Calculated properties

When the dissociation of adsorbed Si2H6 into adsorbed SiH3SiH2 and H on (CH3)3CN-precovered Mo(110) (1.7 (CH3)3CN per nm²) (in-plane cell area 1.75 nm²) is calculated with rev-vdW-DF2 (remark: not checked against measurements; an adsorbed state may be short-lived; only a state on top of the layer, and a chemisorbed one may have been missed; it may split as it lands), the reaction energy for separately adsorbed reactants and products is -2.96 eV.